Simulation summary

* Fe9Ge (C2/m), at a pressure of 10 GPa: DFT (LDA) magnetic moment per atom 1.92 μB/atom
* VWS3Se (P3m1), in the unit cell of TaWS3Se: r2SCAN+D3(BJ) magnetic moment per atom 0.16 μB/atom
* Mn3Fe5 (R32): DFT-r2SCAN magnetic moment per atom 3.06 μB/atom
* Mn2Fe2Ni (I4mm), +1% uniaxial strain along [001], other dimensions held: r2SCAN+rVV10 magnetic moment per atom 2.77 μB/atom
* CsErS2 (R-3m): LDA (VWN) magnetic moment per atom 0.75 μB/atom
* VPSe (Immm): DFT-PBEsol magnetic moment per atom 0.09 μB/atom
* eta-Mn3N2, -2.4% uniaxial strain parallel to [001]: DFT (LDA) magnetic moment per atom 0.00 μB/atom
* Mg4Sc4CoNi (Cmmm): SOGGA11 magnetic moment per atom 0.03 μB/atom
* HfCrPt4 (Pmmm): DFT-PBEsol (remark: not the ground state) magnetic moment per atom 0.31 μB/atom
* FeC2N2SeS (Cm): r2SCAN+rVV10 (remark: not the ground state) magnetic moment per atom 0.57 μB/atom
* MoWOF8 (Cm): DFT (LDA) magnetic moment per atom 0.17 μB/atom
* Fe6InSi (P4/mmm): PBEsol+SOC magnetic moment per atom 1.41 μB/atom